Calculated properties

formula & theory & site-averaged ACBN0 Hubbard correction U for the p manifold of the anion with the highest electronegativity [eV] \\
\hline
rhombohedral CaUO₄ & PBEsol with ACBN0's U's & 6.7 \\